Simulation summary

- CoPd2Al2 (space group Cmmm, #65): r2SCAN NN Co–Al separation 2.47 angstrom, NN Pd–Al separation 2.54 angstrom
- ScHfIr4Si2 (space group Amm2, #38): r2SCAN volume-specific absorption cross-section σ_abs/V of a small sphere in H₂O (400–700 nm) 13 μm²/μm³, volume-specific absorption cross-section σ_abs/V of a small sphere in H₂O (700–1350 nm) 6.4 μm²/μm³
- LaTaN2 (space group Pnma): r2SCAN (ρλ)_max (worst transport axis) 29.4 ×10⁻¹⁶ Ω m²
- rubidium hexachlorouranate(IV) (space group C2/m, #12): r2SCAN+U magnitude of the U spin magnetic moment with spin-orbit coupling 1.77 Bohr magnetons, net spin moment μ_S from a spin-orbit calculation 1.90 μB per formula unit
- SnNb5Se8 (space group C2/m, #12): r2SCAN ΔH_f -0.85 eV atom⁻¹
- HfPd6Cu (space group P4/mmm, #123): r2SCAN unscreened Drude plasma energy 4.58 eV, smallest principal value of unscreened ħω_p 4.24 eV, lowest bulk plasmon energy 9.47 eV, solar absorptance at zero transmittance 41 %, visible light transmittance of a 10 nm film 18 %, width of the hyperbolic frequency range 0.00 eV
- AlAsSe4 (space group C2/c): r2SCAN+rVV10 shifted to the HSE06 gap refractive index for 589 nm light polarised at an angle of 42° to the a-axis 2.64, refractive index at 589 nm at 18° to the c axis 3.02, refractive index along the b axis at 589 nm 3.03
- C13H7ClF3NO2S (space group P-1, #2): r2SCAN+rVV10 ΔH_f -0.28 eV atom⁻¹